Computed values

Q: What does r²SCAN give for an interstitial Rh atom in a-SiO<sub>2</sub> with an OH:Si ratio of 1:6 (charge +3, mean over cells' lowest sites) (remark: this method missed its lab check; the glass is a bond-switching model)?
A: The distance from Rh to its nearest atom is 1.91 Å.

Task: estimate the r²SCAN result for one Rh interstitial in carbon-doped oxide (SiCOH) with one in four bridges being CH<sub>2</sub> (charge -1, mean over cells' lowest sites) (remark: this method missed its lab check; the glass is a bond-switching model).
Answer: distance from Rh to its nearest atom 1.51 Å